Simulation summary

Q: What does DFT (PBEsol) give for a neutral Si-on-Cu antisite defect (SiCu) (next to 6 Cu and 6 Si) in Cu3Si2 in R-3m (supercell of 35 atoms, under silicon-rich conditions)?
A: The energy of formation is 1.02 eV.

Q: What does DFT-LDA give for Y7ScO12 in Pm (remark: doubtful: it includes the strain energy of another functional's geometry)?
A: The ΔEf is -3.82 eV/atom.

Task: estimate the PET-MAD-S 1.6 (machine-learned potential) result for a neutral Y vacancy (next to 2 Al and 4 Cl) in Y4AlCl5 in P-1 (30-atom cell, from the pure elements).
Answer: energy of formation 1.22 eV

Q: What does MACE-MPA-0 (machine-learned potential) give for the (11-20) surface of VGe2 in P6222 (6.3 Å film)?
A: The specific surface energy is 1.26 J/m2.

Q: What does optB88-vdW give for SnHg3S4 in I-42m?
A: The calculated min. direct gap is 1.390 eV.

Task: estimate the vdW-DF3-opt1 result for Sr2Ir3Rh in R-3m.
Answer: N(E) within ~0.4 eV of EF 1.062 states/eV per atom

Q: What does DFT (r2SCAN) give for a Cu-for-Ga substitution (CuGa) in GaAl5 in P-6m2 (sublattice concentration 1/4)?
A: The a is 2.815 Å, the length of lattice vector c is 13.92 Å, the mean dopant–neighbour distance over the 12 closest atoms is 2.795 Å and the volumetric strain based on volume per atom is -1.856 %.

Q: What does HISS give for an Ag-for-Pd substitution (AgPd) in La2Pd2In in P4/mbm (sublattice concentration 1/12)?
A: The N(E) within ~0.4 eV of EF is 0.516 states/eV per atom.

Task: estimate the DFT (PBEsol) result for Ga20SnP15Sb6 in Cm (remark: doubtful).
Answer: largest local magnetic moment (spin contribution) 0.035 μB

Q: What does HSE06+D3(BJ) give for a Mg-for-Pt substitution (MgPt) in 1T-platinum diselenide in P-3m1 (11.1% Mg-doped)?
A: The N(E) within ~0.4 eV of EF is 0.190 states/eV per atom.

Q: What does DFT (r2SCAN) give for an Y2AuSi2(100) slab in P4/mbm (thickness t = 6.8 Å)?
A: The mean nearest-neighbour (NN) spacing is 2.649 Å, the geometric slab thickness excluding atomic radii is 5.611 Å and the smallest interatomic separation is 2.406 Å.

Q: What does MN12-SX give for stannite-type copper zinc germanium sulfide?
A: The calculated largest energy gap near the Fermi level is 1.455 eV and the calculated energy of the lowest unoccupied state relative to the highest occupied state is 1.455 eV.
In the lab, it shows a band gap of 2.25 eV (stannite, 300 K, direct).

Task: estimate the DFT (r2SCAN) result for a double perovskite strontium yttrium tantalate(010) slab (thickness t = 5.9 Å).
Answer: VBM depth below vacuum 5.14 eV

Q: What does vdW-DF3-opt2 give for a neutral N vacancy defect (VN) (site 6 of 6) in Sc3In2GaN6 in Amm2 (24-atom host supercell, chemical potentials taken from the elemental phases) (remark: doubtful: it includes the strain energy of another functional's geometry)?
A: The energy of formation is 2.93 eV.

Task: estimate the DFT-LDA result for neutral interstitial Pt (Pt_i) in Pt2B in Fddd (supercell of 24 atoms, under boron-rich conditions) (remark: doubtful: it includes the strain energy of another functional's geometry).
Answer: energy of formation 2.62 eV

Task: estimate the hybrid DFT (HSE06) result for a RuIrCo4(010) slab in Amm2 (thickness t = 5.2 Å) (remark: doubtful: it includes the strain energy of another functional's geometry).
Answer: specific surface energy 2.09 J/m2

Task: estimate the hybrid DFT (HSE06) result for a Ni3In4(001) slab in C2/m (thickness t = 9.8 Å).
Answer: workfunction 4.20 eV

Q: What does hybrid DFT (HSE06) give for a Be-for-Ni substitution (BeNi) in dinickel boride in I4/mcm (sublattice concentration 1/16) (remark: doubtful: it includes the strain energy of another functional's geometry)?
A: The substitution energy is -0.60 eV.

Q: What does BEEF-vdW give for a neutral Ge-on-Sc antisite defect (GeSc) in ScNbGe in I4/mmm (cell size N_atoms = 30)?
A: The N(E) within ~0.4 eV of EF is 0.777 states/eV per atom.

Task: estimate the DFT (PBEsol) result for a ScAgSe2(10-10) slab in P-3m1 (thickness t = 16.7 Å).
Answer: VBM depth below vacuum 5.27 eV

Task: estimate the r2SCAN+rVV10 result for Ni substituting for As (8-fold site) in NbAs2 in C2/m (1 in 24).
Answer: calculated energy of the lowest unoccupied state relative to the highest occupied state 0.000 eV

Task: estimate the DFT (r2SCAN) result for AgAlSiO4 in I-4.
Answer: a 4.991 Å and length of lattice vector c 7.619 Å

Q: What does hybrid DFT (HSE06) give for Ga7AlP6As2 in Cmm2?
A: The calculated largest energy gap near the Fermi level is 2.086 eV and the calculated energy of the lowest unoccupied state relative to the highest occupied state is 2.086 eV.

Q: What does hybrid DFT (HSE06) give for Al substituting for Sn (site 1 of 3) in LaPtSn2 in P21/m (1 in 16)?
A: The substitution energy is -0.30 eV.